Calculated properties

According to r2SCAN+rVV10, NbOI2Cl (C2) has a field gradient Vzz (Nb) of -23.7 ×10²¹ V/m², a field gradient's asymmetry (Nb) of 0.12, a quadrupole coupling size (Nb) of 183 MHz, a highest NQR line (Nb) of 30.5 MHz, a field gradient Vzz (O) of -1.83 ×10²¹ V/m² and a field gradient's asymmetry (O) of 0.18.
According to r2SCAN+U, Rb2KNp2O7 (P-1) has a field gradient Vzz (K) of -0.31 ×10²¹ V/m², a field gradient's asymmetry (K) of 0.10, a quadrupole coupling size (K) of 0.451 MHz and a highest NQR line (K) of 0.226 MHz.
According to r²SCAN, ordered Hf1.5Ti1.5In (Pmmm) has a field gradient Vzz (In) of -1.17 ×10²¹ V/m², a field gradient's asymmetry (In) of 0.28, a quadrupole coupling size (In) of 21.8 MHz and a highest NQR line (In) of 3.61 MHz.
At the r²SCAN level, Cu3CrTe2S2 (Cmm2) shows a field gradient Vzz (S) of -1.06 ×10²¹ V/m², a field gradient's asymmetry (S) of 0.79, a quadrupole coupling size (S) of 1.78 MHz and a highest NQR line (S) of 0.978 MHz.
At the r2SCAN+rVV10 level, BaAuCrTe3 (P21/m) shows a field gradient Vzz (Ba) of 3.80 ×10²¹ V/m², a field gradient's asymmetry (Ba) of 0.51, a quadrupole coupling size (Ba) of 21.7 MHz, a highest NQR line (Ba) of 11.3 MHz, a field gradient Vzz (Cr) of -0.99 ×10²¹ V/m² and a field gradient's asymmetry (Cr) of 0.59.
According to r²SCAN, CsUNbO6 (P21/c) has a field gradient Vzz (Cs) of -7.68 ×10²¹ V/m², a field gradient's asymmetry (Cs) of 0.43, a quadrupole coupling size (Cs) of 0.637 MHz, a highest NQR line (Cs) of 0.134 MHz, a field gradient Vzz (U) of 89.2 ×10²¹ V/m² and a field gradient's asymmetry (U) of 0.37.
According to r2SCAN+rVV10, AuTe2S (P-1) has a field gradient Vzz (S) of -18.8 ×10²¹ V/m², a field gradient's asymmetry (S) of 0.50, a quadrupole coupling size (S) of 31.5 MHz and a highest NQR line (S) of 16.4 MHz.
At the r²SCAN level, Ni2ZnGa (P4/mmm) shows a field gradient Vzz (Ni) of -0.40 ×10²¹ V/m², a field gradient's asymmetry (Ni) of 0.00, a quadrupole coupling size (Ni) of 1.59 MHz, a highest NQR line (Ni) of 0.793 MHz, a field gradient Vzz (Zn) of 0.62 ×10²¹ V/m² and a field gradient's asymmetry (Zn) of 0.00.